Calculated properties

crystal  symmetry  system  functional  work function [eV]
tetragonal lanthanum copper germanide (LaCu2Ge2)  I4/mmm  (001) surface  r2SCAN+rVV10  2.6
Ta2MoSn  Fm-3m  (311) surface  r2SCAN+rVV10  4.5
tetragonal yttrium zirconium telluride (YZrTe)  I4/mmm  (112) surface  r2SCAN+rVV10  3.4
cubic antiperovskite Ca3SiO (110)  -  -  r2SCAN+rVV10  1.9
orthorhombic thorium ruthenium boride (ThRu2B2)  Fddd  (110) surface  r2SCAN  4.4
orthorhombic Yb3GeO (001)  Pnma  -  r2SCAN+rVV10  2.7
orthorhombic intermetallic CaAu2 (121)  Imma  -  r2SCAN+rVV10  3.6
cubic barium bismuth oxide (Ba3BiO)  Pm-3m  (211) surface  r2SCAN+rVV10  2.4
orthorhombic strontium nickel silicide (SrNiSi)  Pnma  (100) surface, no spin  r2SCAN  3.7
Li2Ac3Rh7  R-3m  (01-12) surface  r2SCAN  3.2
tetragonal strontium silver silicide (SrAg2Si2)  I4/mmm  (103) surface  PBE  3.7
orthorhombic intermetallic HfPd (111)  Pmma  -  r2SCAN+rVV10  4.0